Simulation summary

We ran SOGGA on Cs2Hg2Br2I3Cl (Pm, #6) (+1.6% axial strain in the [001] direction) (remark: doubtful: the cell may not be fully relaxed) and found that its calculated bandgap is 2.13 eV.